First-principles data

Crystal	Space group	Case	Method	Remark	Result
rhombohedral SnCdPb₂Te₄	R-3m, rhombohedral	-	BEEF-vdW	-	electron band mass 0.14 m₀
15R-SiC	R3m, rhombohedral	-0.8% biaxial strain in the (11-20) plane	r2SCAN	-	strain energy 2.405 meV/atom; average in-plane stress (σ_xx + σ_yy)/2 (tensile > 0) -4.710 GPa
CaLaAgCu	F-43m	-	PBEsol	-	average DOS within approximately ±0.2 eV of the Fermi level 0.731 states/eV per atom; average Fermi velocity 4.270 10⁵ m/s; G_Hill 22.77 GPa; aggregate Young's modulus Y (VRH) 59.82 GPa; elastic stiffness c11 78.74 GPa; elastic stiffness c12 40.84 GPa
rhombohedral Ga₅N₂As₂Sb	R3m, rhombohedral	+2% biaxial strain in the (0001) plane	PBEsol	doubtful: differences from other cells or methods may come from unequal k-meshes, smearings or other settings; without LO-TO splitting	ω_max(Γ) 593 cm-1